Computed values

1. HfVGaN [P-3m1]: PBEsol+DMFT largest lasting moment of a d shell in the paramagnet 0.223 μB, largest instantaneous moment of a d shell 1.827 μB
2. PdNi4, slab cut parallel to the (110) plane, slab thickness ca. 8 Å, Miller indices {210} in the underlying cubic lattice, Fe substitution at the outermost Ni positions: PBEsol+DMFT largest lasting moment of a d shell in the paramagnet 2.922 μB, largest instantaneous moment of a d shell 3.012 μB
3. Zr3NbGa2C2 (11-20) [P3m1], 4.9 Å slab: PBEsol+DMFT largest lasting moment of a d shell in the paramagnet 0.125 μB, largest instantaneous moment of a d shell 1.715 μB, mass enhancement of the quasiparticles 1.022
4. L12 Fe3Pt [Pm-3m]: PBEsol+DMFT largest lasting moment of a d shell in the paramagnet 2.265 μB, largest instantaneous moment of a d shell 2.638 μB